r²SCAN gives a Sn vacancy defect in rutile tin dioxide (P4_2/mnm, No. 136) (in the q = -4 charge state) (remark: such values missed their lab check, which had only other elements) an initial-state Sn 3d core-level binding-energy shift relative to the perfect crystal, averaged over 2 atoms 3.1 Å from the defect center of -1.97 eV, a mean Sn 3d BE shift vs. defect-free bulk in the initial-state approximation (4 atoms 3.7 Å from the defect centre, lower-valued of 2 groups at this distance) of -1.49 eV and a mean Sn 3d BE shift vs. defect-free bulk in the initial-state approximation (4 atoms 3.7 Å from the defect centre, higher-valued of 2 groups at this distance) of -1.42 eV.